Computed values

| Compound | Space group | Theory | Elastic shear modulus [GPa] | Young's modulus of elasticity [GPa] | Poisson's ratio σ | ρ_calc [g/cc] | Bulk modulus under hydrostatic loading [GPa] | Universal elastic anisotropy index | experimental value |
|---|---|---|---|---|---|---|---|---|---|
| magnesium heptaboride | Imma, no. 74 | r²SCAN | 195 | 436 | 0.12 | 2.64 | 189 | 0.15 | density 2.59 g/cm³ (MgAlB14 type, powder) |
| Ba2YCu5S6 | C2/m | r²SCAN | 33.3 | 84.7 | 0.27 | 5.14 | 60.0 | 0.66 | - |
| CsZn2(BO3)Cl2 | R32 | r²SCAN | 13.5 | 36.0 | 0.34 | 3.14 | 30.8 | 3.5 | - |
| Ir2HfAl | I4/mmm, no. 139 | r²SCAN | 115 | 298 | 0.29 | 15.8 | 237 | 0.38 | - |
| LaPd3Se4 | Pm-3n | r²SCAN | 27.6 | 75.3 | 0.36 | 7.25 | 91.8 | 0.01 | - |
| Bi2MnPtO8 | Cmmm, no. 65 | r²SCAN | 61.6 | 165 | 0.34 | 8.84 | 167 | 2.9 | - |
| C8H16Au2N8Pt | P-1, no. 2 | r²SCAN+rVV10 | 7.9 | 20.6 | 0.30 | 3.73 | 16.6 | 2.8 | - |
| HfTi2C2 | R-3m | r²SCAN | 50.1 | 136 | 0.36 | 7.53 | 160 | 100 | - |
| SrInAs | Pnma | r²SCAN+rVV10 | 24.1 | 60.9 | 0.27 | 5.31 | 43.0 | 0.17 | - |
| TiPt12In3 | P4/mmm, no. 123 | r²SCAN | 76.7 | 207 | 0.35 | 17.9 | 227 | 0.25 | - |
| Mo2P3 | P-6m2, no. 187 | r²SCAN | 104 | 262 | 0.26 | 6.07 | 171 | 0.30 | - |
| Ba2Zn3In2 | C2/m, no. 12 | r²SCAN | 15.6 | 40.7 | 0.31 | 5.59 | 34.9 | 1.3 | - |
| Cs2Ag2ZrTe4 | C222, no. 21 | r²SCAN+rVV10 | 12.8 | 32.3 | 0.26 | 5.52 | 22.5 | 0.26 | - |
| ordered Hf0.75Zr0.25S2 | R-3m, no. 166 | r²SCAN+rVV10 | 20.9 | 52.8 | 0.26 | 5.31 | 27.8 | 13 | - |
| CuCoGeS4 | Imma, no. 74 | r²SCAN | 62.3 | 156 | 0.26 | 4.70 | 107 | 0.31 | - |
| Mg6Zn2Ga | Immm, no. 71 | r²SCAN | 19.9 | 52.6 | 0.32 | 3.22 | 48.6 | 0.58 | - |